{"compound": "Nb3Se4", "space_group": "P63/m", "system": "(0001) surface, slab: large", "method": "the study of adsorption in BEEF-vdW (on RPBE's structures)", "spread of the adsorption energy of O over BEEF-vdW's ensemble [eV]": 0.27}
{"compound": "monoclinic Ni5O4(AsO4)2(010)", "space_group": "C2/m", "method": "the study of adsorption in BEEF-vdW (on RPBE's structures)", "spread of the adsorption energy of O over BEEF-vdW's ensemble [eV]": 0.30}
{"compound": "L21 PrAg2In(110)", "method": "the study of adsorption in BEEF-vdW (on RPBE's structures)", "spread of the adsorption energy of O over BEEF-vdW's ensemble [eV]": 0.23, "spread of the adsorption energy of OOH over BEEF-vdW's ensemble [eV]": 0.27, "spread of the adsorption energy of O less that of OOH over BEEF-vdW's ensemble [eV]": 0.20}
{"compound": "L10 PdZn", "space_group": "P4/mmm", "system": "(101) surface", "method": "the study of adsorption in BEEF-vdW (on RPBE's structures)", "spread of the adsorption energy of O over BEEF-vdW's ensemble [eV]": 0.22, "spread of the adsorption energy of OOH over BEEF-vdW's ensemble [eV]": 0.29, "spread of the adsorption energy of O less that of OOH over BEEF-vdW's ensemble [eV]": 0.16}